trigonal Sr2CaO3 (P-3m1) / SOGGA / elastic Debye temperature: 489.0 K
Ni3Cu2Ge (Cmmm) / HSE / elastic Debye temperature: 404.4 K
orthorhombic In2Al3As5 (Imm2) / PET-MAD-S 1.6 (machine-learned potential) / elastic Debye temperature: 306.7 K
tetragonal MgPtPd2 (P4/mmm) / GGA-PBEsol / elastic Debye temperature: 304.6 K